Calculated properties

compound	case	method	remark	Zr-91 spin-dipolar hyperfine constant A_dip (A∥ = A_iso + 2A_dip) [MHz]
baddeleyite (ZrO2)	Ge_Zr-La_Zr pair, charge 0, spin 1/2, about C1 symmetry, nucleus: Zr with 7 O at 2.06 to 2.21 Å, 2.18 Å from the atom with the most spin	HSE06	a lower, rearranged state exists; the isotropic part lacks core polarization	0.35